Calculated properties

We ran vdW-DF-cx on monoclinic MnCo₄Pd [P2/m] and found that its net magnetization is 1.74 Bohr magnetons per atom.
When rhombohedral Nb₅CN₄ [R-3m] is calculated with DFT-LDA, the density of states N(E) averaged over approximately EF ± 0.2 eV is 0.421 states/eV per atom.
We ran SevenNet-l3i5 (machine-learned potential) on Mg3LaHf2 [P4/mmm] and found that its elastic constant C44 is 30.57 GPa, its ν_VRH is 0.351, its aggregate compressional wave velocity VP is 3.642 km s⁻¹, its polycrystalline transverse sound velocity is 1.747 km s⁻¹ and its θD from the mean sound velocity is 202.0 K.
When tetragonal Hf₂RuPdBi₂ [I-42d] is calculated with r2SCAN meta-GGA, the formation energy per atom is -0.51 eV/atom.